With DFT (r2SCAN), we obtain for YMgPd₂ in P4/mmm, No. 123 a permittivity at 633 nm (ε1) of -6.4 and a permittivity at 633 nm (ε2) of 9.4.
Calculations on Nb₄Co₄Si₇ in I4/mmm, No. 139 with DFT (r2SCAN) yield a field gradient Vzz (Co) of -1.07 ×10²¹ V/m², a field gradient's asymmetry (Co) of 0.26, a quadrupole coupling size (Co) of 10.9 MHz and a highest NQR line (Co) of 2.32 MHz.
Calculations on Sc₃CBi in Cmcm, No. 63 with DFT (r2SCAN) yield a permittivity at 633 nm (ε1) of 7.8 and a permittivity at 633 nm (ε2) of 11.
With DFT (r2SCAN), we obtain for Wadsley–Roth Nb₁₂WO₃₃ a mean Bader basin volume (Nb) of 9.4 Å³, a mean Bader basin volume (W) of 10.8 Å³ and a mean Bader basin volume (O) of 15.1 Å³.
With r2SCAN+rVV10, we obtain for SrLaCu₂Sb₂ in P-3m1, No. 164 a resistivity times mean free path along worst axis of 153 ×10⁻¹⁶ Ω m².
With DFT (r2SCAN), we obtain for YGa₂BO₆ in C2/c, No. 15 a hole mass (at 10° from the normal to the bc plane) of 1.6 m_e, a hole mass (at 10° from c) of 3.1 m_e and a hole mass (along b) of 5.3 m_e.
With DFT (r2SCAN), we obtain for Nb2CrRh in P4/mmm a permittivity at 633 nm (ε1) of -2.6 and a permittivity at 633 nm (ε2) of 38.
With r2SCAN+SOC, we obtain for BiTa₇O₁₉ in P-6c2, No. 188 a valence spin splitting of 32 meV, a conduction spin splitting of 140 meV and a conduction spin splitting coefficient α of 0.48 eV Å.
Calculations on Mn₃ClF₅ in Cmmm, No. 65 with r2SCAN+U yield a magnetic moment of 0.00 μB per atom.
Calculations on NbW2Se2S4 in R3m with hybrid DFT (HSE06) yield a theoretical band gap of 0.11 eV.
With DFT (r2SCAN), we obtain for Sc₂Pt₉Ag in P4/mmm, No. 123 an interband ε2 (3 eV) of 14 and an interband ε2 (5 eV) of 8.3.
With r2SCAN+rVV10 shifted to the HSE06 gap, we obtain for NaMgPuCl₆ in P-31c, No. 163 a refractive index at 589 nm (across c) of 1.70 and a refractive index at 589 nm (along c) of 1.66.
With r2SCAN+rVV10 shifted to the HSE06 gap, we obtain for C₁₂H₁₃N₃S in P-1, No. 2 a refractive index at long wavelengths of 1.84, an electronic permittivity of 3.39, a refractive index at 589 nm of 1.91, a birefringence at long wavelengths of 0.470, a birefringence at 589 nm of 0.561 and a Abbe number of 16.
With r2SCAN+SOC, we obtain for P in Pm a valence spin splitting of 0.00 meV and a conduction spin splitting of 1 meV.
With DFT (r2SCAN), we obtain for Mg₅RhPd₄ in P4/mmm, No. 123 a reflectance (450 nm) of 55 %, a reflectance (550 nm) of 61 %, a reflectance (633 nm) of 66 % and a reflectance (650 nm) of 69 %.
With DFT (r2SCAN), we obtain for Hf₂ZrTiN in P4/mmm, No. 123 a field gradient Vzz (N) of 0.60 ×10²¹ V/m², a field gradient's asymmetry (N) of 0.00, a quadrupole coupling size (N) of 0.298 MHz and a highest NQR line (N) of 0.223 MHz.